C₆H₁₂N₂PdS₄ (P1̄, #2), biaxial ε∥ = -3%, (100) plane
functional: rVV10
calculated smallest direct gap: 2.017 eV

CsMgIrCl₆ (P312, #149)
functional: HSE06
calculated smallest direct gap: 3.927 eV
median energy of the optical transitions: 10.75 eV

Hf₂N₂O (C2/m, #12), biaxial ε∥ = -1%, (001) plane
functional: HSE06@PBE
calculated smallest direct gap: 3.417 eV

MgSc₂O₄ (Cmce, #64)
functional: HSE06
calculated smallest direct gap: 5.221 eV